Calculated properties

Compound & Space group & Method & Theoretical band-gap energy [eV] \\
\hline
InNbO4 & F-43m & WC & 4.52 \\